{"formula": "Ga2 In2 S3 Se1", "sg": "Cm, no. 8", "case": "two-dimensional crystal, 2 layers", "xc": "HSE06@PBE", "calculated Eg [eV]": 2.30}
{"formula": "Al1 Ga1 In8 P4 Sb6", "sg": "C2, no. 5", "xc": "r²SCAN", "heat of formation [eV atom⁻¹]": -0.25}